First-principles data

With r²SCAN, we obtain for ordered BaLaSi1.5Ge0.5 [Cm, No. 8] a mean nearest-neighbour (NN) distance of silicon for a coordination number of 2 of 2.481 Å and a mean nearest-neighbour (NN) distance of germanium for a coordination number of 2 of 2.536 Å.